ωB97M-V//ωB97X-D3(BJ) predicts that the gas-phase dissociative ionization e⁻ + HfCl4(SMe2) → HfCl4⁺ + Me2S + 2 e⁻ (remark: not checked against measurements) has a thermodynamic energy threshold E_thr at 0 K of 12.20 eV. CCSD(T)//ωB97X-D3(BJ) gives the gas-phase dissociative ionization e⁻ + Bi(vinyl) → Bi⁺ + C2H3 + 2 e⁻ (remark: not checked against measurements; an atom's spin-orbit lowering may be too small) a thermodynamic energy threshold E_thr at 0 K of 9.33 eV. B2GP-PLYP-D3(BJ)//ωB97X-D3(BJ) gives the gas-phase reaction e + CoCl(CO)3 → Co(CO)3 + Cl⁺ + 2e (remark: not checked against measurements; a ground state's spin is unsure; spin-contaminated) a thermodynamic energy threshold E_thr at 0 K of 16.62 eV. r²SCAN-D4//ωB97X-D3(BJ) gives the gas-phase reaction e + OAc → CH3CO + O⁺ + 2e (parent molecule: the neutral radical of the acetato ligand) (remark: not checked against measurements) a thermodynamic energy threshold E_thr at 0 K of 18.41 eV.